Calculated properties

CaAsH (space group R3m, No. 160) was studied in SCAN+rVV10, where its CBM effective mass equals 0.35 m₀.

Within optPBE-vdW, BaHOCl (space group P6₃mc, No. 186) is found to have a CBM effective mass of 0.43 m₀.

Within r²SCAN, BeAlGaTe₄ (space group I4̄, No. 82) ((1,1) superlattice) is found to have a CBM effective mass of 0.35 m₀.

Ti2Fe2Ir2AlGa (space group P-4m2) (1 + 1 superlattice) was studied in rMS-RPBEl (remark: doubtful), where its CBM effective mass equals 0.60 m₀.